First-principles data

When Cd on Hf's site in HfZrO4 (space group P21) (an ordered alloy) is calculated with r2SCAN with HSE06 band edges (remark: a charge may not be stable; such peaks were too low in GaN), the luminescence peak if a centre of charge -1 captures an electron radiatively is 4.05 eV.
We ran r2SCAN+rVV10 on CH4 adsorbed on α-cristobalite SiO2(101) with 4.9 OCH3 per nm² (coverage 0.61 per nm², intact) and found that its net QTAIM charge of the adsorbate is 0.00 e and its shift in the local vacuum level above the surface upon adsorption is 0.03 eV.
When the vacancy-Sr pair (V_O–Sr_Hf) in monoclinic HfO2 (space group No. 14) (on the O site with 3 Hf neighbours at a mean 2.08 Å, net spin 1 μB at charge +1 and 0 μB at charge 0) is calculated with r2SCAN + one-dimensional multiphonon theory with HSE06 coupling (remark: one charge is never the lowest (negative U); one charge would lose its carrier to a band; the host also self-traps holes; from an extrapolated curve; such values missed their lab check badly, and real capture can be far faster), the hole capture cross-section σp at 300 K via direct multiphonon emission, defect charge q = 0 before capture is 6.4e-18 cm².
We ran HSE06 on the Li-C pair (Li_Al–C_N) in AlN (aluminum nitride) (charge 0, spin 1/2, about Cs symmetry, nucleus: Al with 3 N at 1.84 to 2.01 Å, 1 C at 1.90 Å and 2 Al at 2.53 Å, 1.9 Å from the atom with the most spin) (remark: this charge is never the stable one) and found that its ²⁷Al CQ is 17.6 MHz, its asymmetry parameter of the electric-field-gradient (EFG) tensor is 0.01, its ∫(ρ↑ − ρ↓) dV over the atom's Voronoi cell is 0.005 electrons, its Ns↑ − Ns↓ in the atom's PAW sphere is -0.004 electrons, its atomic p spin population ρp (PAW sphere) is -0.005 electrons and its d contribution to the site's PAW-sphere spin magnetisation is 0.005 electrons.
We ran HSE06 on substitutional Fe on the Zn site (Fe_Zn) in ZnSe (zinc selenide) (in its lowest form at each charge) (remark: not checked against measurements) and found that its V_rel (q = 0) is 1.8 Å³, its strain derivative of the formation energy in charge state 0 under tensile biaxial strain in the (001) plane is -6 meV/% and its strain coefficient of the formation energy for uniaxial stress along [110], tension positive, charge state q = 0 is -3 meV/%.
We ran r2SCAN+rVV10//rev-vdW-DF2 on the reaction Al(N(CH3)2)Cl* → AlCl* + N(CH3)2* on Al/Ru-terminated RuAl(110) (remark: the same calculation in rev-vdW-DF2 missed its lab check; the slab's lower magnetic state isn't used) and found that its intrinsic activation energy of the surface step, from the adsorbed reactant is 0.46 eV.
We ran PBEsol on the band of the symmetric N-C stretch of CH2 bonded to C and N (mixed with the N-Si stretch of SiH2 bonded to N and O; rock of CH3 bonded to C; the lower in wavenumber of 2 such; one mode per cell) at the reacting site before the step O-H* + O-SiH2(NEt2)* → (O)2SiH2* + HNEt2 (earlier: SiH2(NEt2)2 binds at O-H and loses NEt2 as HNEt2) on amorphous InGaZnO4 with 6.9 OH per nm² (1.2 nm² cell) (remark: such values missed their lab check in r2SCAN+rVV10; one small patch, and a learned potential made the glass) and found that its harmonic vibrational frequency is 645 cm-1.
When the reaction Br* + H* → HBr(g) (recombinative desorption) at two neighbouring top atoms (Ge-Br and Sn-H) on otherwise hydrogen-terminated Ge(111) surface (1.25 nm² cell) is calculated with r2SCAN+rVV10 (remark: not checked against measurements), the ΔE to the non-interacting products (reaction energy) is 2.16 eV.
We ran r2SCAN on one S atom captured by the N monovacancy in Ti2N (titanium nitride) (space group No. 136) (S next to 6 Ti) (remark: rough, from a coarse k-mesh) and found that its defect relaxation volume is 12.9 Å³.
When an O atom (bonded to 2 In, 1 Ga and 1 Zn; 2.79 Å from the defect) at interstitial H (charge -1; as H on metal; nearest metals Zn at 1.8 Å, In at 1.8 Å, In at 2.7 Å, Zn at 3.3 Å and Zn at 3.3 Å) in amorphous mixed oxide of indium, gallium and zinc in the atomic proportions 3:2:1 is calculated with LAK on r2SCAN geometries (remark: such values missed their lab check; a learned potential made the glass; usually not the lowest form at this charge), the ¹⁷O quadrupole coupling C_Q (eQV_zz/h) is 1.42 MHz.
When Ag on Zn's site next to a vacancy of Zn in wurtzite ZnO (space group P63mc) (net spin 1 μB at charge 0 and 0 μB at charge -1) is calculated with HSE06 (remark: a lower electronic state was found; the carrier changes its orbital on the way; such barriers missed their lab check, and real ones can be far lower), the classical electron trapping barrier from configuration-coordinate potential energy curves, defect charge 0 before capture is 0.25 eV, the Marcus barrier for electron capture in charge state 0 is 0.37 eV and the ΔEb for h⁺ capture (Marcus), initial charge state -1 is 0.00 eV.
When CH3O on (CH3)3CN-precovered Mo(321) (3.0 (CH3)3CN/nm²) (1.67 nm² cell) is calculated with RPBE//rev-vdW-DF2 (remark: the same calculation in rev-vdW-DF2 missed its lab check on clean surfaces; the layer has a lower arrangement that the search missed; the search may have missed a lower arrangement of the layer), the formation energy taking CH4(g), H2O(g) and H2(g) as reference states is 0.44 eV.